Computed values

monoclinic HfO2 (P21/c), Si on Hf's site next to Ta on Hf's site, charge -1, atom: O with 1 Ta at 2.02 Å and 2 Hf at 2.10 to 2.12 Å, 2.0 Å from the defect
functional: DFT-r2SCAN
ground-state q_Bader(O): -1.25 e
change in O Bader charge relative to the perfect crystal: 0.10 e